{"compound": "rhombohedral BiSeTeTl(11-20)", "space_group": "No. 160", "system": "8.7 Å thick film", "method": "optB88-vdW", "ionization energy [eV]": 4.72}
{"compound": "monoclinic ordered PdTe0.5Se1.5", "space_group": "No. 4", "system": "nanosheet, 1 ML", "method": "optB88-vdW", "remark": "doubtful", "ionization energy [eV]": 5.32}
{"compound": "ordered W0.5Mo0.5S2", "system": "nanosheet", "method": "LDA", "ionization energy [eV]": 6.09}
{"compound": "GeO2 (germanium(IV) oxide)", "system": "film with its surfaces parallel to the (101) planes, thickness ~7 Å, Se replacing the outermost O atoms", "method": "LDA", "ionization energy [eV]": 5.39}
{"compound": "monoclinic LiS2Sb(001)", "space_group": "No. 15", "system": "10.9 Å thick film", "method": "HSE03", "remark": "doubtful: the k-points may have missed a band edge, or a crossing of bands", "ionization energy [eV]": 4.48}
{"compound": "hexagonal BAs (boron monoarsenide)", "space_group": "No. 194", "system": "nanosheet, 2L", "method": "rev-vdW-DF2", "remark": "doubtful: the k-points may have missed a band edge, or a crossing of bands", "ionization energy [eV]": 5.17}
{"compound": "monoclinic BiCl4Li", "space_group": "No. 12", "system": "nanosheet, 3L", "method": "PBE+D3", "ionization energy [eV]": 7.19}
{"compound": "rhombohedral CrSiTe3 (chromium silicon tritelluride)", "space_group": "No. 148", "system": "nanosheet, 1 ML", "method": "LDA", "ionization energy [eV]": 5.33}